DFT results

[ωB97M-V/C-PCM//B3LYP-D4] cleavage of the Hf–O bond of the hafnium silicate cluster model HfF₃-OSi(OH)₃ by HF₂⁻ in water, 3 further explicit waters, etchant at 1 mol/L, a path on which the metal first binds the new group (remark: this method missed its lab check; includes the metal's uptake of water; the metal may hold too few waters; forms with a further bridge, which can be much lower, were left out): Gibbs free energy of the product complex relative to the separated reactants at 25 °C = -181.2 kJ mol⁻¹